Simulation summary

## zirconium tantalum molybdenum silicide (Zr3Ta3Mo2Si4) in No. 38, [100], [001] shear strain component = +2.4%
MACE-MPA-0 (machine-learned potential) results
energy relative to the unstrained cell: 3.337 meV/atom
shear stress: 2.663 GPa

## yellow InI3, -3% biaxial strain parallel to (001)
PET-MAD-S 1.6+D3(BJ) (machine-learned potential) results
energy relative to the unstrained cell: 3.954 meV/atom
mean in-plane stress, positive in tension: -0.530 GPa

## AgCl in F-43m, +2% uniaxial strain along [110]
RPBE results
energy relative to the unstrained cell: 0.299 meV/atom
uniaxial stress, positive in tension: 0.266 GPa

## intermetallic PdNi6 in No. 148, [1-100], [0001] shear strain component = +2.25%
MACE-MPA-0 (machine-learned potential) results
energy relative to the unstrained cell: 1.321 meV/atom
shear stress: 1.635 GPa

## Bi3Te2Se in No. 156, +1% biaxial strain parallel to (0001)
PBE+D3(BJ) results
energy relative to the unstrained cell: 1.341 meV/atom
mean in-plane stress, positive in tension: 0.662 GPa

## brookite TiO2 in Pbca, +1.5% uniaxial strain along [010]
rigid-ion Morse (force field) results
energy relative to the unstrained cell: 1.905 meV/atom
uniaxial stress, positive in tension: 3.773 GPa

## ordered Sc0.5In0.5N in No. 166, +0.8% biaxial strain parallel to (0001)
PW91 results
energy relative to the unstrained cell: 2.013 meV/atom
mean in-plane stress, positive in tension: 3.205 GPa

## ordered SnS0.25Se0.5Te0.25 in No. 25, +2% biaxial strain parallel to (001)
DFT-LDA results
energy relative to the unstrained cell: 6.933 meV/atom
mean in-plane stress, positive in tension: 2.014 GPa

## bismuth vanadium oxide (BiVO4) in No. 125, uniaxially strained by +1.6% along [100]
MACE-MPA-0 (machine-learned potential) results
energy relative to the unstrained cell: 0.876 meV/atom
uniaxial stress, positive in tension: 1.329 GPa

## copper oxide (Cu2O) in No. 224, +2% biaxial strain parallel to (111)
DFT (r2SCAN) results
remark: doubtful: it includes the strain energy of another functional's geometry
energy relative to the unstrained cell: 3.328 meV/atom

## PtSSe, sheet, -1% in-plane biaxial strain
DFT (PBEsol) results
energy relative to the unstrained cell: 2.680 meV/atom
mean in-plane stress, positive in tension: -1.024 N/m

## GaAlSb2 in R3m, -1.2% biaxial strain in the (0001) plane
DFT (PBEsol) results
energy relative to the unstrained cell: 3.195 meV/atom
mean in-plane stress, positive in tension: -1.458 GPa